Computed values

[r2SCAN with HSE06 band edges] monoclinic hafnium(IV) oxide (P2₁/c), As_O defect, 4e site, 3 Hf + 1 O neighbors, mean distance 2.19 Å (remark: a charge may not be stable; the host's gap may be too narrow; the carriers probably lie mostly on the host's atoms; this method missed its lab check): transition level (-/3-) above E_v = 5.61 eV, transition level (-/3-) below E_c = 0.08 eV
[DD-r2SCAN] ordered Hf₀.₅Zr₀.₅O₂ (Pc), Hᵢ-Vac_O associate, O position, neighbour shell 2 Hf + 1 Zr averaging 2.11 Å, spin moment 0 μB at q = +3, 1 μB at q = +2 (remark: one charge is never the lowest (negative U); the pair isn't bound at some charges): triple donor level (3+/2+) above E_v = 4.07 eV, triple donor level (3+/2+) below E_c = 2.26 eV
[HSE06 on r2SCAN geometries] an extra Rh atom in amorphous Ga2O3, mean over cells' lowest sites (remark: not checked against measurements; a learned potential made the glass; charge or spin leaves the guest in some cells; an electronic state is unsure; inside a band): acceptor level (0/-) above E_v = 3.85 eV
[DFT (r2SCAN)] C-type yttrium sesquioxide, Co_Y defect, Y site type: 6 × O at mean 2.28 Å, spin polarization 3 μB at q = -1 and 2 μB at q = -2, metastable minimum used for q = -1 (remark: this method missed its lab check): double acceptor level (-/2-) above E_v = 3.93 eV, double acceptor level (-/2-) below E_c = 0.74 eV